Simulation summary

Compound & Symmetry & Method & Result \\
\hline
LaNiRuSn2 & I-4m2 & HSE12s & density of states within about 0.2 eV of the Fermi level 0.336 states/eV per atom; shear modulus (Hill average) 52.24 GPa; Young's modulus (Hill average) 134.5 GPa; elastic constant C11 163.4 GPa; elastic constant C12 79.25 GPa; elastic constant C13 77.41 GPa \\
Ta4WV & P4/mmm, #123 & PBEsol+DMFT & calculated band gap 0.00 eV \\